- CaMg5P4 [P-3m1], (11-20) surface, 4.2 Å film: hybrid DFT (HSE06) ionization potential 4.89 eV
- lead zinc telluride PbZnTe2 [P3m1, No. 156], ultrathin sheet, 1-layer-thick film: HISS+SOC (remark: doubtful) ionization potential 6.00 eV
- CaC4O4(110) [I41/amd, No. 141], slab thickness = 9.7 Å: PBEsol+D3(BJ) ionization potential 6.64 eV
- CrSnO4 [I-4m2], (100) surface, 3.8 Å film: DFT (r2SCAN) ionization potential 6.54 eV